1. Li$_3$FeF$_6$ (lithium hexafluoroferrate) in Pna2$_1$: r2SCAN+U other spins edge below the valence band top 0.74 eV, other spins edge above the conduction band bottom 3.93 eV